Simulation summary

compound & system & theory & remark & result \\
\hline
free-standing (010) slab of polar orthorhombic (Pca21) Hf0.5Zr0.5O2 with 6 cation layers & polar axis c, Hf and Zr in alternate planes, with 1 × (3 O replaced by 2 N) on each face per 27 Å² cell & r2SCAN+rVV10 & not checked against measurements & cation layer 1 effective coordination number (layers numbered from the higher-vacuum-level side) 4.8; cation layer 2 effective coordination number (layers numbered from the higher-vacuum-level side) 5.7; cation layer 3 effective coordination number (layers numbered from the higher-vacuum-level side) 6.8; cation layer 4 effective coordination number (layers numbered from the higher-vacuum-level side) 6.8; cation layer 5 effective coordination number (layers numbered from the higher-vacuum-level side) 6.5; cation layer 6 effective coordination number (layers numbered from the higher-vacuum-level side) 4.8 \\
free-standing (101) slab of polar orthorhombic (Pca21) ZrO2 with 8 cation layers & polar axis ∥ c, H2O adsorbed on both sides (1 per side per 37 Å² cell), the positive side losing 1 H⁺ per cell to the negative side & r2SCAN+rVV10 & not checked against measurements & ECN of cation layer 1 from the P+ surface 5.2; ECN of cation layer 2 from the P+ surface 6.7; ECN of cation layer 3 from the P+ surface 6.8; ECN of cation layer 4 from the P+ surface 6.7; ECN of cation layer 5 from the P+ surface 6.8; ECN of cation layer 6 from the P+ surface 6.8 \\
free-standing (110) slab of polar orthorhombic (Pca21) HfO2 with 8 cation layers & polar c axis, 1 O adsorbed as peroxide per 36 Å² cell on each surface & r2SCAN+rVV10 & not checked against measurements & cation layer 1 effective coordination number (layers numbered from the higher-vacuum-level side) 5.8; cation layer 2 effective coordination number (layers numbered from the higher-vacuum-level side) 5.9; cation layer 3 effective coordination number (layers numbered from the higher-vacuum-level side) 6.7; cation layer 4 effective coordination number (layers numbered from the higher-vacuum-level side) 6.7; cation layer 5 effective coordination number (layers numbered from the higher-vacuum-level side) 6.7; cation layer 6 effective coordination number (layers numbered from the higher-vacuum-level side) 6.8 \\